First-principles data

* ZrW2S2Se4 in C2: hybrid DFT (HSE06) density of states within about 0.2 eV of the Fermi energy 0.539 states/eV per atom
* ZrPdAuSn in F-43m, on the lattice of ZrPdCuSn: WC density of states within about 0.2 eV of the Fermi energy 0.359 states/eV per atom
* NbTiMo2 in F-43m: DFT (r2SCAN) density of states within about 0.2 eV of the Fermi energy 1.061 states/eV per atom, average band velocity magnitude at EF 5.247 10⁵ m/s, direction-averaged Drude plasma frequency 7.549 eV, (ρλ)_avg over directions 5.303 10⁻¹⁶ Ω m²
* TaRhRu in P63/mmc: DFT (LDA) density of states within about 0.2 eV of the Fermi energy 0.525 states/eV per atom
* Pt3Zn in I4/mmm: DFT (LDA) density of states within about 0.2 eV of the Fermi energy 1.103 states/eV per atom, average band velocity magnitude at EF 2.667 10⁵ m/s
* InAl3N2As2 in P3m1: SOGGA density of states within about 0.2 eV of the Fermi energy 0.093 states/eV per atom
* BaPtCu in P-6m2: rSCAN density of states within about 0.2 eV of the Fermi energy 0.359 states/eV per atom, average band velocity magnitude at EF 6.505 10⁵ m/s
* L21 MnCo2Al: DFT (r2SCAN) density of states within about 0.2 eV of the Fermi energy 0.568 states/eV per atom, average band velocity magnitude at EF 1.893 10⁵ m/s, spin polarisation near the Fermi level 30.94 %, maximum atom-resolved spin moment 2.918 Bohr magnetons